Calculated properties

elementary step CH₃OH* → CH₃O* + H* on CH₂CHCH₂-covered Mo(321) with 2.7 preadsorbed CH₂CHCH₂ per nm², surface cell area 1.11 nm²; harmonic transition-state theory on rev-vdW-DF2 (remark: this method missed its lab check on clean surfaces' barriers; any barrier to entering the layer is left out); log10 of the reaction probability per collision from the gas (300 °C, if the layer doesn't block it) 0.0
dissociation of adsorbed RuOF₄ into adsorbed RuF₄ and O on Zn-precovered Ru(0001) (15.7 Zn atoms per nm²), surface cell area 1.02 nm²; harmonic transition-state theory on optB88-vdW//rev-vdW-DF2 (remark: the same calculation in rev-vdW-DF2 missed its lab check on clean surfaces' barriers; the barrier may be far too high, as the path may not begin at the reactant's lowest pose; may be too fast, as any rise to the separated fragments isn't counted); log10 of the reaction probability per collision from the gas (300 °C) 0.0
step CoCl₂* → CoCl* + Cl* on Cl-precovered CoSi(100) (Co/Si termination, 8.5 Cl nm⁻²), surface cell area 1.17 nm²; harmonic transition-state theory on optB88-vdW//rev-vdW-DF2 (remark: the same calculation in rev-vdW-DF2 missed its lab check on clean surfaces' barriers; the barrier may be too high, as the path starts above the reactants' lowest state; the surface itself rearranges; the layer rearranges into a higher form than its reference, and a lower one may exist; any barrier to entering the layer is left out; only an estimate, as no saddle converged); log10 of the reaction probability per collision from the gas (300 °C, if the layer doesn't block it) -9.0
dissociation step *Al(CH₃)₃ → *Al(CH₃)₂ + *CH₃ on Cl/Rh(211) with 5.6 Cl atoms per nm² already on the surface, surface cell area 1.07 nm²; harmonic transition-state theory on rev-vdW-DF2 (remark: this method missed its lab check on clean surfaces' barriers; the saddle has no imaginary mode on a rigid slab; the layer rearranges into a higher form than its reference, and a lower one may exist; may be too fast, as any rise to the separated fragments isn't counted); log10 of the reaction probability per collision from the gas (300 °C, if the layer doesn't block it) 0.0
SiH₄* → SiH₃* + H* step on Si-terminated TaSi₂(101̄2) at a CH₃ precoverage of 7.9 nm⁻², surface cell area 1.53 nm²; harmonic transition-state theory on rev-vdW-DF2 (remark: this method missed its lab check on clean surfaces' barriers; the layer has a lower arrangement that the search missed; the surface itself rearranges; the layer rearranges into a higher form than its reference, and a lower one may exist; any barrier to entering the layer is left out); log10 of the reaction probability per collision from the gas (300 °C, if the layer doesn't block it) 0.0
the reaction SiH3Cl* → SiH2Cl* + H* on Ni/Si-terminated NiSi(111) precovered with 6.9 Cl per nm², 1.16 nm² cell; harmonic transition-state theory on r²SCAN+rVV10//rev-vdW-DF2 (remark: the same calculation in rev-vdW-DF2 missed its lab check on clean surfaces' barriers; any barrier to entering the layer is left out); log10 of the reaction probability per collision from the gas (300 °C, if the layer doesn't block it) -5.3
reaction AlCl3* → AlCl2* + Cl* on Al-terminated γ-TiAl(110) precovered with 4.4 N(CH3)2 per nm², surface cell area 1.37 nm²; harmonic transition-state theory on RPBE//rev-vdW-DF2 (remark: the saddle has no imaginary mode on a rigid slab; the layer rearranges into a higher form than its reference, and a lower one may exist; any barrier to entering the layer is left out; may be too fast, as any rise to the separated fragments isn't counted); log10 of the reaction probability per collision from the gas (300 °C, if the layer doesn't block it) -15.6
AlCl₃* → AlCl₂* + Cl* on Al/Ni-terminated NiAl(110) with 3.0 (EtCp) per nm² already adsorbed, surface cell area 1.64 nm²; harmonic transition-state theory on optB88-vdW//rev-vdW-DF2 (remark: the same calculation in rev-vdW-DF2 missed its lab check on clean surfaces' barriers; any barrier to entering the layer is left out; may be too fast, as any rise to the separated fragments isn't counted); log10 of the reaction probability per collision from the gas (300 °C, if the layer doesn't block it) 0.0
the reaction HCOOH* → HCO* + OH* on Ir(211) precovered with 1.6 (Cp) per nm², 1.82 nm² cell; harmonic transition-state theory on optB88-vdW//rev-vdW-DF2 (remark: the same calculation in rev-vdW-DF2 missed its lab check on clean surfaces' barriers; any barrier to entering the layer is left out); log10 of the reaction probability per collision from the gas (300 °C, if the layer doesn't block it) 0.0
surface reaction Si₃H₈(ad) → SiH₃SiH₂SiH₂(ad) + H(ad) on the Si termination of C54-TiSi₂(111) in the presence of 5.9 preadsorbed I atoms per nm², surface cell area 1.36 nm²; harmonic transition-state theory on optB88-vdW//rev-vdW-DF2 (remark: the same calculation in rev-vdW-DF2 missed its lab check on clean surfaces' barriers; the layer has a lower arrangement that the search missed; the layer rearranges into a higher form than its reference, and a lower one may exist; any barrier to entering the layer is left out); log10 of the reaction probability per collision from the gas (300 °C, if the layer doesn't block it) -6.2